Simulation summary

compound, symmetry, experimental value, method, shear modulus [GPa], Young's modulus (Y) [GPa]
Er2SnC, P63/mmc, -, r²SCAN, 59.6, 146
cubic W3Mo intermetallic, No. 225, -, r²SCAN, 153, 395
quadruple perovskite Cr4Cu3YO12, -, -, r2SCAN+U, 114, 295
orthorhombic strontium gallium sulfide (SrGa2S4), No. 66, -, r²SCAN, 24, 60
delta-Al3Pd2, -, -, r²SCAN, 74, 189
trigonal potassium pentavanadate (K3V5O14), No. 157, -, r2SCAN+rVV10, 24, 63
orthorhombic yttrium telluride Y3Te4, No. 65, -, r²SCAN, 29, 72
YAP (yttrium monoaluminate), -, -, r2SCAN+U, 125, 314
tetragonal Zn2SiTe4, No. 121, -, r2SCAN+rVV10, 20, 52
trigonal lanthanum silver telluride LaAgTe2, No. 156, -, r²SCAN, 13, 36
tetragonal hafnium tantalum selenide HfTaSe, No. 129, -, r2SCAN+rVV10, 53, 130
cubic lanthanum gadolinium oxide La3GdO, No. 221, -, r2SCAN+rVV10, 29, 72
CdAlON, Pmc21, -, r²SCAN, 49, 131
Ti8C4N3, C2/m, -, r²SCAN, 181, 438
tetragonal neodymium gold silicide NdAu6Si2, No. 123, -, r²SCAN, 29, 81
cubic Mn3GeC, No. 221, -, r²SCAN, 62, 154
tetragonal lanthanum mercury carbide La2HgC2, No. 139, -, GGA-PBEsol, 48, 122
orthorhombic barium bismuth phosphide Ba6BiP3, No. 31, -, r2SCAN+rVV10, 11, 30
full-Heusler SnTiCo2, -, -, r²SCAN, 92, 234
Sr2YAg5Se6, C2/m, -, r²SCAN, 17, 47
HgZn2Se3, Cc, -, r²SCAN, 23, 62
tetragonal lithium titanium vanadium oxide LiTiVO4, No. 78, -, r2SCAN+U, 73, 185
cubic nickel indium antimonide NiInSb, No. 216, -, r2SCAN+rVV10, 39, 103
orthorhombic erbium nickel boride ErNi5B2, No. 71, -, r²SCAN, 95, 246
realgar (As4S4), P21/c, -, r2SCAN+rVV10, 7, 18
monoclinic nickel ruthenium selenide NiRuSe4, No. 14, -, r²SCAN, 75, 182
tetragonal Hf2Zn intermetallic, No. 139, -, r2SCAN+rVV10, 67, 170
magnesium aluminium oxide spinel, No. 227, "shear modulus 108.5 GPa (cubic), Young's modulus 272 GPa (spinel, 293 K)", r2SCAN+U, 107, 272
tetragonal MnFeGa intermetallic, No. 123, -, r²SCAN, 68, 169
trigonal Co4Ni7Cu intermetallic, No. 164, -, r²SCAN, 99, 258
orthorhombic gadolinium orthochromite, -, -, r2SCAN+U, 102, 262
hexagonal VTiGeC, No. 186, -, r²SCAN, 111, 276